When Zn2CrSe4 (space group P-42m) is calculated with r²SCAN+rVV10, the total magnetic moment per atom is 0.29 μ_B/atom.
We ran rev-vdW-DF2 on Mo$_{2}$V$_{2}$STe$_{7}$ (space group No. 156) (+0.5% uniaxial strain along [0001]) and found that its cell parameter a is 3.505 Å, its c-axis length is 27.37 Å, its density is 6.950 g/cc, its average distance from each atom to its closest neighbor is 2.661 Å, its minimum first-shell coordination distance d$_{min}$ of Mo is 2.725 Å and its distance from Mo to its farthest first-shell neighbor is 2.728 Å.
We ran DFT-HSE06 on TaNbIr (space group No. 69) and found that its min. optical phonon freq. at Γ (imag. as negative) is 94.30 cm^-1.
We ran DFT (LDA) on HfRu2Cu (space group P4/mmm) and found that its atomic volume is 14.0 Å³ per atom.
We ran DFT-PBEsol on SrNiSb2O6 (space group R3) (on the lattice of SrPdSb2O6) and found that its total magnetic moment per atom is 0.20 μ_B/atom.
We ran DFT-HSE06 on Ba$_{2}$Bi$_{2}$O$_{7}$ (space group No. 12) and found that its strong-absorption edge at α = 10 × 10⁴ cm⁻¹ is 3.173 eV, its reflectivity at 589 nm is 11.47 %, its index of refraction at 589 nm is 2.025, its extinction coefficient κ (λ = 589 nm) is 0.000, its index of refraction at 193 nm is 1.855 and its extinction coefficient κ (λ = 193 nm) is 0.546.
When Ti$_{2}$TaNi (space group No. 40) is calculated with DFT (LDA), the density of electronic states g(E) within roughly 0.2 eV on either side of the Fermi level is 0.964 states/eV per atom.
We ran PBE0 on Sr$_{3}$HfTiO$_{7}$ (space group No. 107) (+1.5% biaxial strain in the (110) plane) and found that its calculated band gap E$_{g}$ is 3.99 eV.